DFT results

r2SCAN+rVV10 predicts that NH$_{4}$SbCl$_{6}$ (space group C2/c) has an E(VB) − E(VB−1) of 0.00 eV.
r2SCAN+rVV10 predicts that MgAs$_{2}$ (space group P2$_{1}$/c) has an E(VB) − E(VB−1) of 0.00 eV.
DFT-r2SCAN gives ScV$_{3}$O$_{9}$ (space group C2/c) an E(VB) − E(VB−1) of 0.00 eV.
r2SCAN+rVV10 gives Ca$_{2}$TeS (space group R$\bar{3}$m) an E(VB) − E(VB−1) of 0.00 eV.
r2SCAN+rVV10 predicts that Na$_{2}$AgBr$_{3}$ (space group Immm) has an E(VB) − E(VB−1) of 0.23 eV.
DFT-r2SCAN gives BaPt(SO$_{4}$)$_{2}$ (space group C2/m) an E(VB) − E(VB−1) of 0.28 eV.
r2SCAN+rVV10 predicts that LaMgAuTe$_{3}$ (space group P2$_{1}$/m) has an E(VB) − E(VB−1) of 0.26 eV.
DFT-r2SCAN predicts that ferroelectric LiTaO$_{3}$ has an E(VB) − E(VB−1) of 0.00 eV.
DFT-r2SCAN gives Y$_{5}$O$_{4}$(SeO$_{3}$)$_{2}$Cl$_{3}$ (space group C2/m) an E(VB) − E(VB−1) of 0.00 eV.
DFT-r2SCAN gives Sm$_{2}$O$_{2}$(CO$_{3}$) (space group Cmcm) an E(VB) − E(VB−1) of 0.06 eV.
r2SCAN+rVV10 gives Ho$_{2}$GeI$_{2}$ (space group R$\bar{3}$m) an E(VB) − E(VB−1) of 0.00 eV.
r2SCAN+rVV10 gives KTlBeBr$_{4}$ (space group P2$_{1}$/m) an E(VB) − E(VB−1) of 0.00 eV.
r2SCAN+rVV10 predicts that C$_{17}$H$_{14}$ClFN$_{2}$O (space group P$\bar{1}$) has an E(VB) − E(VB−1) of 0.03 eV.
r2SCAN+rVV10 predicts that C6H17NO2P2 (space group P-1) has an E(VB) − E(VB−1) of 0.04 eV.
r2SCAN+rVV10 predicts that WMoSe3S (space group P3m1) has an E(VB) − E(VB−1) of 0.08 eV.
DFT-r2SCAN predicts that LiPb2IO6 (space group C2/m) has an E(VB) − E(VB−1) of 0.18 eV.
r2SCAN+rVV10 predicts that Ba$_{3}$As$_{2}$ (space group R$\bar{3}$c) has an E(VB) − E(VB−1) of 0.00 eV.
r2SCAN+rVV10 predicts that C$_{17}$H$_{12}$O$_{4}$ (space group P$\bar{1}$) has an E(VB) − E(VB−1) of 0.19 eV.
DFT-r2SCAN gives Cs$_{2}$(OH)F (space group P2$_{1}$/m) an E(VB) − E(VB−1) of 0.00 eV.
DFT-r2SCAN predicts that Y2(SO4)3 (space group R-3c) has an E(VB) − E(VB−1) of 0.00 eV.
r2SCAN+rVV10 gives C$_{11}$H$_{23}$Cl$_{2}$NSi$_{2}$Ti (space group P$\bar{1}$) an E(VB) − E(VB−1) of 0.15 eV.
DFT-r2SCAN predicts that SrCa$_{2}$V$_{2}$O$_{8}$ (space group R$\bar{3}$m) has an E(VB) − E(VB−1) of 0.04 eV.
r2SCAN+rVV10 predicts that Cs2CdH2Br6 (space group C2/m) has an E(VB) − E(VB−1) of 0.27 eV.
r2SCAN+rVV10 gives K$_{2}$HfCl$_{8}$ (space group C2/m) an E(VB) − E(VB−1) of 0.03 eV.
DFT-r2SCAN predicts that Lu$_{2}$Te$_{4}$O$_{11}$ (space group C2/c) has an E(VB) − E(VB−1) of 0.12 eV.
r2SCAN+rVV10 predicts that TlSmP$_{2}$Se$_{6}$ (space group P2$_{1}$) has an E(VB) − E(VB−1) of 0.09 eV.
DFT-r2SCAN predicts that stannite Cu$_{2}$BeSnS$_{4}$ has an E(VB) − E(VB−1) of 0.00 eV.
r2SCAN+rVV10 predicts that C$_{17}$H$_{26}$N$_{2}$O$_{9}$ (space group P1) has an E(VB) − E(VB−1) of 0.56 eV.
r2SCAN+rVV10 predicts that AgInTeS (space group Cc) has an E(VB) − E(VB−1) of 0.13 eV.
DFT-r2SCAN gives Bi$_{2}$CdO$_{4}$ (space group I4$_{1}$/amd) an E(VB) − E(VB−1) of 0.00 eV.
DFT-r2SCAN predicts that Na$_{2}$CaSbH (space group P4/mmm) has an E(VB) − E(VB−1) of 0.00 eV.
DFT-r2SCAN gives CsSbClF$_{3}$ (space group I$\bar{4}$2m) an E(VB) − E(VB−1) of 0.57 eV.